We ran PBEsol on tetragonal MgNiN in No. 123 and found that its mean atomic volume is 11.4 Å³ per atom.
When orthorhombic carbon disulfide (CS₂) in No. 64 (-2.4% (001) biaxial strain) is calculated with HLE16, the E_onset (α = 10 μm⁻¹) is 3.729 eV, the reflectance at 589 nm is 12.59 %, the optical constant n at 589 nm is 2.100, the k (589 nm) is 0.000, the optical constant n at 193 nm is 1.027 and the k (193 nm) is 0.004.
We ran HSE06 on tetragonal Ca₅Au₄Ga in No. 123 (remark: doubtful) and found that its electronic DOS in a window of about ±0.2 eV centered on the Fermi energy is 0.464 states/eV per atom.
We ran optB88-vdW on cubic lanthanum polonide (LaPo) in No. 225 and found that its formation enthalpy is -1.30 eV atom⁻¹.
We ran r²SCAN+D3(BJ) on rhombohedral Hf₂PtTe₆ in No. 148 (remark: doubtful: the gap is so narrow that the bands may be crossed or inverted) and found that its calculated minimum direct band gap is 0.488 eV.
We ran SevenNet-0 (machine-learned potential) on hexagonal silver bifluoride (AgHF₂) in No. 194 and found that its polycrystalline shear modulus in the Voigt-Reuss-Hill approximation is 3.98 GPa, its Young's modulus (Voigt–Reuss–Hill average) is 11.51 GPa, its C11 is 37.76 GPa, its C12 is 30.82 GPa, its C13 is 35.48 GPa and its C33 is 58.67 GPa.
When trigonal In₄NP₂Sb in No. 156 is calculated with HSE06, the electronic DOS in a window of about ±0.2 eV centered on the Fermi energy is 0.091 states/eV per atom.
We ran LAK on cubic ZrPdCuIn in No. 216 and found that its electronic DOS in a window of about ±0.2 eV centered on the Fermi energy is 0.385 states/eV per atom and its average Fermi velocity is 4.799 10⁵ m/s.
When tetragonal Y₃Ru₂Sn in No. 123 is calculated with PBEsol, the incompressibility is 97 GPa.
When cubic W₃Pb in No. 223 is calculated with HSE06, the electronic DOS in a window of about ±0.2 eV centered on the Fermi energy is 0.428 states/eV per atom.
When Y2Cd3Si2 in C2/m is calculated with PBEsol (remark: without LO-TO splitting), the highest-frequency Γ mode without LO–TO splitting is 407 cm^-1.
When TiAgZn2 in Fm-3m is calculated with PBEsol+SOC, the mean atomic volume is 14.8 Å³ per atom.
When rhombohedral Ba₂IrAu in No. 160 (-2.4% (0001) biaxial strain) is calculated with r²SCAN, the average Fermi velocity is 2.489 10⁵ m/s and the mean in-plane stress σ∥ (positive = tensile) is -2.562 GPa.
We ran RS-DDH on rhombohedral carbon dioxide (CO₂) in No. 167 and found that its calculated band gap Eg is 11.68 eV.
We ran BEEF-vdW on monoclinic Pd₈SbP₂ in No. 12 and found that its calculated band gap Eg is 0.00 eV.
We ran PET-OMAD-S (machine-learned potential) on tetragonal Hg₄ZnSeTe₄ in No. 119 and found that its incompressibility is 44 GPa.
When monoclinic CoPdNi₄ in No. 12 is calculated with PBEsol, the a-axis lattice constant is 10.79 Å, the unit-cell edge length b is 2.532 Å, the lattice parameter c is 5.054 Å, the density is 9.899 g/cm³, the mean nearest-neighbour (NN) spacing is 2.454 Å and the angle β between the conventional lattice vectors a and c is 103.5 °.
We ran AM05 on TiVPd4 in C2/m and found that its electronic DOS in a window of about ±0.2 eV centered on the Fermi energy is 0.910 states/eV per atom.
We ran rev-vdW-DF2 on rhombohedral K₂Ga₂S₃Se in No. 160 (constrained to the Tl₂Ga₂S₃Se lattice) and found that its electronic DOS in a window of about ±0.2 eV centered on the Fermi energy is 1.000 states/eV per atom.
When rhombohedral GdNiIn₄Ge₂ in No. 166 is calculated with PBEsol, the electronic DOS in a window of about ±0.2 eV centered on the Fermi energy is 0.231 states/eV per atom, the spin polarization near the Fermi level is 7.86 % and the maximum site-projected spin moment is 6.743 Bohr magnetons.
We ran PBEsol on Zr3GaN in Cmcm (+1% uniaxial strain along [001]) and found that its electronic DOS in a window of about ±0.2 eV centered on the Fermi energy is 0.603 states/eV per atom, its strain energy Es is 1.181 meV/atom and its uniaxial stress (tension positive) is 2.273 GPa.
We ran HSE06 on tetragonal MnPt₄Zn in No. 123 (remark: not the ground state; without LO-TO splitting) and found that its highest-frequency Γ mode without LO–TO splitting is 238 cm^-1.
When rhombohedral aluminum antimonide (AlSb) in No. 166 (6 GPa) is calculated with r²SCAN, the a-axis lattice constant is 3.160 Å, the lattice parameter c is 14.41 Å, the density is 5.949 g/cm³, the mean nearest-neighbour (NN) spacing is 3.016 Å, the distance from aluminum to the closest atom in its first coordination shell is 3.016 Å and the maximum first-shell Al–neighbour separation r_max is 3.160 Å. In the lab, AlSb (F-43m) at ambient pressure shows a density of 4.26 g/cm³ (300 K).
We ran r²SCAN+D3(BJ) on trigonal Sb₃Ga₃N₅As in No. 156 (2 GPa) and found that its dilatation ΔV/V is -4.632 %.